Simulation summary

At the vdW-DF3-opt1 level, Sn4TiS4Se6 (P3m1) (+2.25% biaxial strain in the (0001) plane, other dimensions held) shows an E<sub>strained</sub> − E<sub>unstrained</sub> of 9.832 meV per atom and a mean in-plane stress σ<sub>∥</sub> (positive = tensile) of 2.942 GPa.

At the r²SCAN level, SrHfO3 (Cmcm) (-2% biaxial strain in the (001) plane) shows an E<sub>strained</sub> − E<sub>unstrained</sub> of 10.25 meV per atom and a mean in-plane stress σ<sub>∥</sub> (positive = tensile) of -6.028 GPa.

According to r²SCAN+rVV10, rhombohedral bismuth telluride (R-3m, #166) (uniaxially strained by +3% along [11-20], zero transverse strain) has an E<sub>strained</sub> − E<sub>unstrained</sub> of 6.557 meV per atom and a σ (uniaxial, tension positive) of 1.944 GPa.

At the PBEsol level, chalcopyrite magnesium silicon arsenide (shear strain of +3.6% between the [001] and [100] directions) shows an E<sub>strained</sub> − E<sub>unstrained</sub> of 3.879 meV per atom and a shear stress component of 1.482 GPa.